Calculated properties

HSE06 run on Hf2 N2 Se1 (P-3m1, trigonal) finished: calculated direct band gap = 2.827 eV
DD-r2SCANH run on Ba5 P4 (Cmce, orthorhombic), +3% biaxial strain in the (001) plane finished: calculated direct band gap = 1.978 eV
PBEsol+SOC run on K1 Rh1 Se2 (R3m, rhombohedral), +3% biaxial strain in the (0001) plane, other dimensions held finished: calculated direct band gap = 0.779 eV
PBEsol+D3 run on wurtzite ZnSe, +2% biaxial strain in the (11-20) plane finished: calculated direct band gap = 1.175 eV; vs expt.: unstrained ZnSe (wurtzite, P63mc): band gap 2.8 eV (0 K, direct)
HSE06+D3(BJ) run on Sc4SSe3Te2 (R3m) finished: calculated direct band gap = 1.906 eV, directionally averaged hole effective mass (harmonic mean) = 0.432 m0
revM11 run on Mg3V2O8 (R-3m) finished: calculated direct band gap = 10.96 eV; vs expt.: Mg3V2O8 (Cmce): optical gap 3.85 eV (fundamental absorption boundary, optical absorption)
DD-r2SCANH+SOC run on Ga2 Li2 Se3 Te1 (C2, monoclinic), -2% biaxial strain in the (010) plane finished: calculated direct band gap = 3.344 eV
HSE06 run on Br1 Si2 (R-3m, rhombohedral), on the lattice of Si2Cl finished: calculated direct band gap = 2.309 eV